Simulation summary

* (Li, Hf)-codoped w-AlN with Li on 2.08% and Hf on 4.17% of cation sites, stress-free, single Al45Hf2LiN48 special quasirandom structure, collective polarization reversal through the hexagonal-BN-like intermediate: r²SCAN+rVV10 (remark: this method missed its lab check; real films switch at far lower fields) homogeneous-switching coercive field from the path's steepest slope, forward 25.5 MV/cm, homogeneous-switching coercive field from the path's steepest slope, backward 25.4 MV/cm
* (Sr, Zr)-codoped w-AlN with Sr on 8.33% and Zr on 8.33% of cation sites, stress-free, single Al40Sr4Zr4N48 special quasirandom structure, collective polarization reversal through the hexagonal-BN-like intermediate: r²SCAN+rVV10 (remark: this method missed its lab check; real films switch at far lower fields) homogeneous-switching coercive field from the path's steepest slope, forward 33.8 MV/cm, homogeneous-switching coercive field from the path's steepest slope, backward 27.9 MV/cm
* Ce-alloyed polar Pca2₁ ZrO2 with Ce on 12.5% of cation sites, (111) film, +2% biaxial strain, Zr28Ce4O64 SQS cell, homogeneous polarization switching via Pbcm with O crossing the cation planes: DFT-LDA (remark: the same calculation in r2SCAN+rVV10 missed its lab check; real films switch at far lower fields) homogeneous-switching coercive field from the path's steepest slope, forward 15.2 MV/cm, homogeneous-switching coercive field from the path's steepest slope, backward 15.5 MV/cm
* polar orthorhombic (Pca21) HfO2 with Y on 6.25% of the cation sites and compensating vacancies on 1.56% of the O sites, (111) film at -1% biaxial strain, one quasi-random Hf30Y2O63 cell, uniform polarization reversal through the tetragonal structure: DFT (r2SCAN) (remark: the same calculation in r2SCAN+rVV10 missed its lab check; real films switch at far lower fields) homogeneous-switching coercive field from the path's steepest slope, forward 14.3 MV/cm, homogeneous-switching coercive field from the path's steepest slope, backward 12.0 MV/cm
* polar o-ZrO2 co-doped on the cation sublattice with Sc (6.25%) and V (6.25%), zero stress, single Zr28Sc2V2O64 SQS, homogeneous polarization switching via Pbcm, O ions crossing the cation planes: DFT (r2SCAN) (remark: the same calculation in r2SCAN+rVV10 missed its lab check; real films switch at far lower fields) homogeneous-switching coercive field from the path's steepest slope, forward 10.8 MV/cm, homogeneous-switching coercive field from the path's steepest slope, backward 12.6 MV/cm
* (Ga, Gd)-codoped w-AlN with Ga on 16.7% and Gd on 16.7% of cation sites, stress-free, single Al32Ga8Gd8N48 special quasirandom structure, collective polarization reversal through the hexagonal-BN-like intermediate: DFT (r2SCAN) (remark: the same calculation in r2SCAN+rVV10 missed its lab check; real films switch at far lower fields) homogeneous-switching coercive field from the path's steepest slope, forward 34.4 MV/cm, homogeneous-switching coercive field from the path's steepest slope, backward 34.4 MV/cm
* polar o-Hf0.5Zr0.5O2 co-doped on the cation sublattice with Mg (6.25%) and Ta (12.5%), zero stress, single Hf13Zr13Ta4Mg2O64 SQS, homogeneous polarization switching via the tetragonal phase: DFT (PBEsol) (remark: the same calculation in r2SCAN+rVV10 missed its lab check; the tetragonal structure is distorted; real films switch at far lower fields) homogeneous-switching coercive field from the path's steepest slope, forward 11.0 MV/cm, homogeneous-switching coercive field from the path's steepest slope, backward 12.1 MV/cm
* polar orthorhombic (Pca21) HfO2 with Lu on 6.25% of the cation sites and compensating vacancies on 1.56% of the O sites, (111) film at -2% biaxial strain, one quasi-random Hf30Lu2O63 cell, uniform polarization reversal through the tetragonal structure: DFT (PBEsol) (remark: the same calculation in r2SCAN+rVV10 missed its lab check; real films switch at far lower fields) homogeneous-switching coercive field from the path's steepest slope, forward 12.5 MV/cm, homogeneous-switching coercive field from the path's steepest slope, backward 11.6 MV/cm